Computed values

At the DFT-PBEsol level, IrCuO4 in I41md shows a compression modulus of 212 GPa. At the N12 level, Fe_Co in InCuCo in Cmcm (1 in 8) shows an average DOS within approximately ±0.4 eV of the Fermi level of 0.792 states/eV per atom, a spin polarization near the Fermi level of -2.51 %, a net magnetic moment of the simulation cell (spin only) of 0.878 μ_B and a largest on-site spin moment of 2.255 μ_B. At the r²SCAN+rVV10 level, Pt_Ru in Ru₂LaBaGe₂ in P4mm (1 in 8) shows a substitution energy of -0.77 eV. At the DFT (r2SCAN) level, Pb_Sb in RuZr₅Sb₃ in P6₃/mcm (1 in 12) shows a substitution energy of 0.64 eV.